Calculated properties

Calculations on a cobalt dopant on an iridium site (8-fold site) in Al4NiPtIr2 (P4mm) (1 in 8) with r2SCAN meta-GGA yield a substitution energy E_sub of 1.1 eV.
With HSEsol, we obtain for InAg4Au (11-20) (P3m1) (8.9 Å film) a computed bandgap of 0.0 eV.
With r2SCAN+SOC, we obtain for Pd4Pt3Hf (100) (Immm) (9.8 Å film) a work function Φ of 4.9 eV.
Calculations on W2Ru2Cu3Ni (Fmmm) with DFT (PBEsol) yield a Debye temperature (elastic) of 322.5 K.
Calculations on an indium dopant on a lead site (next to 4 S and 2 Se) in SnPbSSe (P2/m) (1 in 8) with HSE06 hybrid DFT yield a computed energy gap between occupied and unoccupied states of 0.000 eV.
With PET-OMat-S (machine-learned potential), we obtain for Sb substituting for Bi in LaSc2BiO6 (Pmm2) (1 in 4) a substitution energy E_sub of -0.3 eV.
With DFT (PBEsol), we obtain for Ag3Cu7 (P4/mmm) an average DOS within approximately ±0.2 eV of the Fermi level of 0.315 states/eV per atom.
Calculations on Ga2In2STe3 (11-20) (R3m) (4.1 Å film) with AM05 yield an EA of 4.4 eV.